Calculations on a Bi-for-Ta substitution (next to 4 S and 2 Se) in Ta<sub>3</sub>MoS<sub>6</sub>Se<sub>2</sub> (Imm2, orthorhombic) (1 in 6) with r2SCAN (remark: doubtful: the cells may differ in a second way, such as a distortion that only some of them made, so their differences needn't come from the stated change) yield a DOS near E<sub>F</sub> (about ±0.4 eV) of 0.451 states/eV per atom.

Calculations on a neutral Hf vacancy defect in HfTiSb (P4/nmm, tetragonal) (24-atom cell) with BLYP yield a DOS near E<sub>F</sub> (about ±0.4 eV) of 0.755 states/eV per atom.